Calculations on SnTaSSe3 [No. 156] ([11-20]–[1-100] shear strain: +4.5%) with rev-vdW-DF2 yield a density of states within about 0.2 eV of the Fermi level of 0.382 states/eV per atom, an energy relative to the unstrained cell of 6.873 meV/atom and a shear stress of 2.023 GPa.
Calculations on GaMo6Si [No. 200] with PBEsol+DMFT yield a computed band gap of 0.00 eV.
Calculations on HfMoGe4 [C2/m] (on the lattice of NbMoGe4) with r2SCAN meta-GGA yield a lowest optical phonon at the zone centre (negative if imaginary) of 136.3 cm⁻¹.
Calculations on tetragonal TiPbO3 [No. 99] (+2% biaxial strain parallel to (100)) with HSE06 hybrid DFT yield a computed band gap of 3.13 eV.